Simulation summary

| compound | space group | case | functional | result |
|---|---|---|---|---|
| Ca2 Ge1 Sn1 Te4 | #10 | - | SevenNet-l3i5 (machine-learned potential) | G_Hill 21.77 GPa; modulus of elasticity (Hill average) 54.75 GPa; Hill-averaged Poisson ratio 0.258; speed of sound (longitudinal, polycrystalline) 3.625 km s⁻¹; shear sound speed (polycrystalline) 2.072 km s⁻¹; Debye characteristic temperature from elastic data 215.9 K |
| Pd3In | Pm-3m | +0.8% uniaxial strain along [110] | DFT-r2SCAN | lowest zone-center optical phonon frequency (negative if imaginary) 115.4 cm⁻¹ |
| intermetallic Rh3In | #139 | fixed Pd3In cell | DFT-PBEsol | bulk resistivity at room temperature 62.8 μΩ-cm |
| intermetallic Pt2AgGa | #139 | - | WC | lowest zone-center optical phonon frequency (negative if imaginary) 101.4 cm⁻¹ |